DFT results

| compound | case | theory | remark | energy of mixing from AlN and AlP as such sheets [meV/atom] |
|---|---|---|---|---|
| Al4P3N | two-dimensional crystal | revTPSS | doubtful: it includes the strain energy of another functional's geometry | 109.1 |